DFT results

TiZr2HfN4 [No. 139], neutral N vacancy defect (next to 2 Hf, 2 Ti and 2 Zr), 32-site supercell, all Δμ = 0 relative to the elemental phases | PET-OMAD-S (machine-learned potential) | defect formation enthalpy ΔH_f: 3.03 eV